Calculated properties

ωB97M-V/SMD//B3LYP-D4 run on the aqueous cleavage of the Si-Ge bond of Si(OH)3-GeH3 (a cluster model of SiGe) by F⁻, 3 further explicit waters, etchant at 1 mol/L, associative path (remark: this method missed its lab check) finished: E_el(product complex) − E_el(separated reactants) = -132.5 kJ mol⁻¹
scalar-relativistic r2SCAN run on an isolated pair of neutral P and Ag atoms, lowest electronic state found finished: splitting between the two lowest-energy electron configurations found (R = 1.3 Å) = 0.89 eV
r²SCAN run on Ga1 In1 O4 Zn1 (space group P2/m), point defect V_O, cation-ordered model, O sublattice site surrounded by 3 In + 1 Zn at 2.12 Å on average, spin moment 1 μB at charge +1 and 0 μB at charge 0, higher-energy local minimum at charge 0 (remark: one charge is never the lowest (negative U); this method missed its lab check) finished: donor level (+1/0) above E_v = 1.46 eV, donor level (+1/0) below E_c = 0.33 eV
r²SCAN run on Zr (space group P63/mmc), Ca solute atom at an Zr lattice site near the I2 SF on (0001) (remark: this method missed its lab check; the reference site may not be converged) finished: change in fault energy per 1% of sites, estimated for a dilute random solid solution = 1.0 mJ/m²
RPBE on r2SCAN geometries run on C1 N1 Ti2 (space group I41/amd), W_i migration, chemically ordered alloy (remark: not checked against measurements) finished: E_m along [100] = 1.02 eV, barrier to long-range 3D migration = 1.24 eV, solution energy at the highest saddle point, relative to bulk W = 10.96 eV, relative energy of the true interstitial configuration, referenced to the most stable configuration with the atom on a host site = 0.00 eV, E_m for the direct interstitial mechanism, solute never residing on a host site = 1.24 eV
B2GP-PLYP-D3(BJ)//ωB97X-D3(BJ) run on gas-phase dissociative electron attachment e⁻ + SiEt(NMe2) → Si(NMe2)⁻ + C2H5 (remark: not checked against measurements; a ground state's spin is unsure) finished: thermochemical reaction threshold ΔE(0 K) = 2.72 eV
r2SCAN-D4//ωB97X-D3(BJ) run on gaseous TiHCl2⁺, singlet, cation of: dichlorohydridotitanium (remark: a ground state's spin is unsure) finished: singlet-to-triplet electronic energy change = 0.70 eV
PBEsol + Landauer transport run on Ti in the core of the Σ13 (431)[-111] STGB in FCC Cu, on Cu sites, solute coverage 1.02 atoms/nm² (remark: the same calculation in r2SCAN missed its lab check on pure metals' clean boundaries; may not be converged) finished: solute contribution to the specific grain boundary resistance = 0.136 fΩ m², AR = 0.276 fΩ m², average electron reflection coefficient = 24.2 %, Landauer G/A = 0.8774 ×10¹⁵ S/m²
PBEsol + a wind-force scattering model run on CuAl2 (space group I4/mcm), jump of one host Al atom into a neighboring Al vacancy, 3.07 Å jump with fractional vector -0.32, 0, -0.5 (remark: the same calculation in r2SCAN missed its lab check) finished: electron-wind coefficient K = Z*_wind ρ for current along the jump (negative for a push along the electron flow) = -95 micro-ohm cm
r²SCAN run on an O vacancy near the interface of amorphous Al2O3 on amorphous SiO2, 1.2 Å into the amorphous Al2O3 from interface 2, at a site bonded to 2 Al (remark: one site in one model; includes a wider rearrangement of the stack; not converged with the cell's size; a lower structure may be missing; the same calculation in HSE06 missed its lab check) finished: effective Hubbard correlation energy U of the defect at charge +1 = -0.58 eV
r2SCAN+rVV10 run on pseudomorphic Os on monolayer MoS2 (remark: this method missed its lab check on wetting) finished: incremental formation energy per atom of layer 1 vs. unstrained bulk metal (negative values indicate wetting) = 3.80 eV, ΔE per atom for adding monolayer 2 from unstrained bulk metal = 0.88 eV, ΔE per atom for adding monolayer 3 from unstrained bulk metal = 0.93 eV, change in surface energy on adding the first monolayer, relative to the bulk metal = 6.98 J m-2, first-layer binding energy per atom with respect to isolated gas-phase atoms (positive if bound) = 4.76 eV
transition-state theory on rev-vdW-DF2//r2SCAN+rVV10 run on bare ruthenium(0001), (cyclopentadienyl)tris(dimethylamido)hafnium adsorbed on a full inhibitor layer of hexafluoroacetylacetone (enol) (bound by Hhfac → C5HO2F6* + ½ H2; 2.5 per nm²), less one molecule per cell,, 1.57 nm² supercell, gas pressure 10 Pa (remark: not checked against measurements; with estimated vibrations) finished: lg θ_eq for molecular adsorption at 250 °C, with no reactions considered = 0.0
ωB97M-V//r2SCAN+rVV10 run on H/Si(001)-(2×1) with rebonded SB-type steps, reaction Ge2H6(g) + H* → GeH3* + GeH4(g) (exchange with a surface group; the molecule's Ge atom gives one of its own H atoms to the leaving group, and takes the surface's) at a surface Si atom that is rebonded to a step, periodic surface cell, 4.73 nm² (remark: not checked against measurements) finished: binding energy before reaction (negative if bound) = -0.49 eV, reaction energy from separated reactants to separated products = -0.15 eV, energy change from separated reactants to products still adsorbed on the surface = -0.45 eV, energy of desorption of the gaseous product = 0.29 eV
optB88-vdW//r2SCAN+rVV10 run on a-Si3N4 with 4.3 NH2/nm² and 4.3 NH/nm², full inhibitor layer of benzenethiol (bound by PhSH + NH2* → C6H5S* + NH3), inhibitor coverage 3.4 nm⁻² (molecules), 1.16 nm² cell (remark: r2SCAN+rVV10 missed its lab check on layers' densities and losses; one patch of a glass that a learned potential made; the slab has a lower form; this layer may not form) finished: reaction energy per molecule, averaged over the layer = -0.38 eV, reaction energy for re-adsorption of the most weakly bound molecule = -0.17 eV
r2SCAN+rVV10 run on 2-atom Ru cluster on clean Ge(100), p(2×2) asymmetric-dimer reconstruction, putative global minimum, including any reaction with the surface (remark: this method missed its lab check; an atom lies within the surface; it reacts with the surface, and a lower structure may well be missing) finished: formation energy per atom relative to the bulk metal = 1.54 eV, cohesive energy per atom of the adsorbed cluster, including its bonding to the surface, vs. free atoms (positive = bound) = 5.13 eV
r2SCAN + Landauer transport run on asymmetric 48.2° grain boundary (5 -7 1)/(-1 -1 1) (Σ15) in L12 Al3Li (remark: this method missed its lab check on pure metals' clean boundaries; a form of nearly equal energy has another resistance) finished: AR = 0.726 fΩ m², average reflection probability R for electrons incident from the (5 -7 1) grain = 41.0 %, average reflection probability R for electrons incident from the (-1 -1 1) grain = 38.9 %, Landauer G/A = 0.5499 ×10¹⁵ S/m²
RPBE on rescaled rev-vdW-DF2 geometries run on O in place of one Si atom 4.4 Å below the Co/Si-terminated CoSi(100) surface, O relaxes off the site (remark: the same calculation in rev-vdW-DF2 missed its lab check on pure metals; the clean slab may be magnetic) finished: substitution energy ΔE_sub (O reservoir: H2O gas minus H2, Si reservoir: solid Si) = 4.27 eV
HSE06 (partly with r2SCAN force constants) + T-matrix and Boltzmann transport run on zinc-blende GeSi (space group F-43m), point defect C_Si, ordered structure, neutral charge state, defect concentration 1×10²⁰ cm⁻³ (remark: the same calculation in r2SCAN missed its lab check; the real, disordered material conducts heat much less well) finished: κ_ph at room temperature for a 20 nm phonon-boundary scattering length = 8.73 W m⁻¹ K⁻¹, κ_ph at room temperature for a 100 nm phonon-boundary scattering length = 20.6 W m⁻¹ K⁻¹, κ_ph at room temperature for a 1000 nm phonon-boundary scattering length = 47.9 W m⁻¹ K⁻¹
r2SCAN+rVV10 run on monoclinic (P21/c) Hf0.5Zr0.5O2 with La on 3.12% of the cation sites, Gd on 3.12% of the cation sites and compensating vacancies on 1.56% of the O sites, stress-free, one quasi-random Hf15Zr15LaGdO63 cell (remark: not checked against measurements) finished: B_VRH = 165 GPa, Hill-averaged shear modulus = 91 GPa
rev-vdW-DF2//r2SCAN+rVV10 run on initially unpassivated aluminum (110) surface with sulfur adsorbed to an areal density of 13.3 atoms/nm², 0.90 nm^2 surface supercell (remark: a rebuilt layer, which a real surface needn't reach; r2SCAN+rVV10 missed its lab check on level shifts) finished: work function = 4.75 eV, ΔWF vs. unmodified surface = 0.49 eV
transition-state theory on optB88-vdW//r2SCAN+rVV10 run on amorphous SiO2 with 4.1 OH per nm², reaction O-[C5H13O2Si]* + Hf(OtBu)4 → O-Hf(OtBu)3* + [C5H13O2Si]OtBu (Hf(OtBu)4 = tetrakis(tert-butoxo)hafnium) at a full inhibitor layer of trimethoxy(propyl)silane (bound by Si(nPr)(OMe)3 + H* → SiC5H13O2* + CH4O; 2.8 per nm²), less one molecule per cell,, 1.45 nm² cell, gas at 10 Pa (remark: not checked against measurements; an unconfirmed saddle; crowded by its periodic images; one patch of a glass that a learned potential made; the slab has a lower form; with estimated vibrations) finished: log10 of the first-order rate constant for reaction of the adsorbed species, in s⁻¹, at 250 °C = -14.7
transition-state theory with Eckart tunneling on r2SCAN-D4//ωB97X-D3(BJ) (ωB97X-V for some structures) run on gas-phase reaction Ru(cymene) + Si(OH)(NH2)3 → RuH(OSi(NH2)3)(cymene), second reactant: a molecular model of a silanol on nitride; surface modeled: silicon nitride; cymene: p-cymene (remark: not checked against measurements; another of the model's groups binds in the highest saddle, which may lie too low; needs a change of spin, so may be far slower; overstated, as the saddle lies below the reactants) finished: base-10 logarithm of the bimolecular rate constant in cm³ molecule⁻¹ s⁻¹ for the singlet path at 100 °C in the high-pressure limit = -9.6, base-10 logarithm of the bimolecular rate constant in cm³ molecule⁻¹ s⁻¹ for the singlet path at 200 °C in the high-pressure limit = -9.5, base-10 logarithm of the bimolecular rate constant in cm³ molecule⁻¹ s⁻¹ for the singlet path at 300 °C in the high-pressure limit = -9.5, base-10 logarithm of the bimolecular rate constant in cm³ molecule⁻¹ s⁻¹ for the singlet path at 400 °C in the high-pressure limit = -9.9
HSE06 on r2SCAN+rVV10 geometries run on halite-structured Al0.75Sc0.25N with a cation-site Be occupancy of 18.8% and compensating nitrogen vacancies making up 6.25% of the N sublattice, σ = 0, single SQS configuration, Al27Sc12Be9N45 (remark: this method missed its lab check) finished: calculated band gap (counting any defect levels) = 2.51 eV
r²SCAN run on MAX-phase V2GaC (remark: not checked against measurements) finished: V s-state weight in the summed PDOS at E_F = 1 %, V p-state weight in the summed PDOS at E_F = 1 %, V d contribution to the projected density of states at the Fermi level = 90 %, Ga p-state weight in the summed PDOS at E_F = 6 %, Ga d contribution to the projected density of states at the Fermi level = 1 %, C p-state weight in the summed PDOS at E_F = 2 %
LAK on r2SCAN geometries run on a-InGaO (In:Ga = 1:1), O atom (bonded to 3 In and 1 Ga at 1.84 to 2.23 Å), quenched structure 3, no defects (remark: such values missed their lab check; a learned potential made the glass) finished: ¹⁷O quadrupolar coupling constant C_Q = -2.40 MHz
harmonic transition-state theory on rev-vdW-DF2 run on reaction Mo(CH2CHCH2)* + O* → Mo(CH2CCH2)* + OH* on the Mo(321) surface (remark: this method missed its lab check on barriers) finished: log10(k_f/s⁻¹) at 200 °C, per site at unit coverages = -2.0, log10(k_f/s⁻¹) at 300 °C, per site at unit coverages = 0.6, log10(k_f/s⁻¹) at 400 °C, per site at unit coverages = 2.5, lg(k_rev/s⁻¹) at 300 °C, site-normalised, unit coverages = 5.3
HSE06 on r2SCAN geometries run on amorphous oxide with a metal composition of In:Ga:Zn = 1:2:1, Ga atom (bonded to 4 O at 1.81 to 1.89 Å) (the 2nd highest in coupling of 3 such), quenched structure 4, no defects (remark: such values missed their lab check; a learned potential made the glass) finished: ⁷¹Ga quadrupole coupling C_Q (eQV_zz/h) = -13.1 MHz
TASK run on a Ga dangling bond (backed by two As and one O) near the interface of Al2O3 on cation-terminated In0.5Ga0.5As(001), 0.3 Å into the In0.5Ga0.5As from interface 2, the lower cation-terminated (001) face of In0.5Ga0.5As against Al2O3 (remark: one site in one model; one charge is only metastable; the same calculation in HSE06 failed its lab check on Si and SiC) finished: (+1/0) charge transition level above the VBM of In0.5Ga0.5As = 1.05 eV
r2SCAN+rVV10 run on vacuum-separated HfO2 (100) slab containing 6 cation layers and constructed from the monoclinic structure (space group P21/c), biaxial strain ε = +3%, bare surfaces (remark: not checked against measurements) finished: surface formation energy (mean of both faces, relative to the equally strained crystal) = 2.07 J m-2, relative energy (unstrained monoclinic P21/c bulk taken as zero) = 699.2 meV per cation, energy of the corresponding bulk at the same strain with respect to unstrained monoclinic (P21/c) bulk = 78.3 meV per cation, absolute value of the vacuum-level discontinuity across the film = 0.00 eV
ωB97M-V//r2SCAN+rVV10 run on GaAs(110), with one OH on each top Ga and one H on each top As, etch step *Ga + *OH + HF(g) + HF(g) → *Ga-F + HF(g) + H2O(g) (HF turning OH into H2O, with a second HF as the proton's relay), 1.35 nm^2 surface supercell (remark: not checked against measurements; the surface is metastable, as it has a lower form) finished: combined adsorption energy of the two reactant molecules before reaction (negative = exothermic) = -1.29 eV, reaction energy from the separated reactants to the separated products = -0.38 eV, reaction energy with products still adsorbed, relative to the separated reactants = -1.46 eV, E_des of both gaseous products = 1.08 eV
CCSD(T)//ωB97X-D3(BJ) run on formation of VOCl2 and SiH3Cl from VOCl3 and SiH3 via gas-phase abstraction (remark: the same calculation in ωB97M-V missed its lab check on transition metals' reaction enthalpies) finished: molar reaction enthalpy Δ_rH at T = 298 K = -136.8 kJ mol⁻¹
transition-state theory on r2SCAN+rVV10 (no better than guessing on published processes) run on clean Mo(110) vs. amorphous SiO2 with 4.1 OH/nm², initial uptake of bis(ethylbenzene)molybdenum after the inhibitor acetic acid (100 Pa; a layer with a one-molecule gap in each cell wherever it stays), p_precursor = 10 Pa (remark: this method missed its lab check on sticking probabilities; first steps on ideal surfaces, not a film's selectivity; one patch of a glass that a learned potential made; the slab has a lower form; this approach missed its lab check on selectivity; uptake on SiO2 is rough) finished: log10 of the relative uptake rate on Mo(110) versus SiO2 at 150 °C = 21.0